First-principles data

tetragonal AuGaS2 in I-42d; r2SCAN (remark: doubtful: two programs disagree under PBEsol); V/N: 21 Å3/atom
Cr2Ru in P-3m1; r2SCAN (remark: doubtful); V/N: 13 Å3/atom
SnPbAs2 in R3m; r2SCAN+rVV10; V/N: 25 Å3/atom
cubic CoAgAl2 in Fm-3m; EAM (force field); V/N: 16 Å3/atom
tetragonal SrZnBiF in P4/nmm, under biaxial strain of +0.5% in the (001) plane; HSE06; V/N: 23 Å3/atom
trigonal In2B4PSb5 in P3m1, under biaxial strain of +0.75% in the (0001) plane; rev-vdW-DF2; V/N: 22 Å3/atom
tetragonal BaAuCdGe2 in I-4m2; TM; V/N: 23 Å3/atom
orthorhombic VMoNi4 in Pmmn; LDA; V/N: 11 Å3/atom
cubic ordered Sc0.25In0.75N in Pm-3m; PBEsol; V/N: 12 Å3/atom
cubic Mo3Rh in Pm-3n, under biaxial strain of +0.75% in the (110) plane; BEEF-vdW; V/N: 16 Å3/atom
orthorhombic W2Ni2AgAu in Imma; MACE-MPA-0 (machine-learned potential); V/N: 15 Å3/atom
orthorhombic Cs2AuSb in Cmcm; PET-OMat-S (machine-learned potential); V/N: 44 Å3/atom